{"formula": "SOCl2 adsorbed on bare RuAl(110)", "case": "coverage 1.00 per nm², intact", "xc": "rev-vdW-DF2", "remark": "partly dissociated, with a bond stretched by over 18%; at best metastable, as a reacted form is lower in r2SCAN+rVV10", "shortest bond from adsorbate Cl to surface Ru [Å]": 2.38}